## m-HfO2, defect pair of La substituting for Hf and Al substituting for Hf (La(Hf)–Al(Hf)), charge -1, spin 1/2, about C1 symmetry, nucleus: O with 3 Hf at 2.05 to 2.12 Å, 4.76 Å from the atom with the most spin
HSE06 hybrid DFT results
remark: this charge is never the stable one
net p-electron spin within the atom's projector augmented-wave sphere: 0.015 electrons

## theta-Al2O3, Mg substituting for Al (Mg(Al)), charge 0, spin 1/2, on the Al site with 6 O at a mean 1.93 Å, about C1 symmetry, nucleus: O with 2 Al at 1.72 to 1.73 Å and 1 Mg at 1.96 Å, 2.85 Å from the atom with the most spin
HSE06 hybrid DFT results
remark: HSE06, which gave the structure, may spread the hole too far
net p-electron spin within the atom's projector augmented-wave sphere: 0.030 electrons

## monoclinic ZrO2 (space group P21/c), defect pair of Ti substituting for Zr and La substituting for Zr (Ti(Zr)–La(Zr)), charge 0, spin 1/2, about C1 symmetry, nucleus: O with 1 Ti at 1.89 Å, 1 Zr at 2.14 Å, 1 O at 2.16 Å and 1 La at 2.50 Å, 2.16 Å from the atom with the most spin
HSE06 hybrid DFT results
remark: a lower, rearranged state exists
net p-electron spin within the atom's projector augmented-wave sphere: 0.280 electrons

## wurtzite AlN (space group P63mc), Ni substituting for Al (Ni(Al)), charge -2, spin 1/2, about Cs symmetry, nucleus: N with 3 Al at 1.82 Å and 1 Ni at 2.06 Å, 2.06 Å from the atom with the most spin
HSE06 hybrid DFT results
net p-electron spin within the atom's projector augmented-wave sphere: 0.003 electrons